First-principles data

1. AlN, phosphorus atom occupying an aluminum lattice site, charge 0, atom: Al with 5 N at 1.94 to 2.06 Å, 4.8 Å from the defect: HSE06 ΔSCF on r2SCAN geometries (remark: such values missed their lab check, which had only other elements) binding-energy shift of the Al 2p photoemission peak from its position in the defect-free material -0.42 eV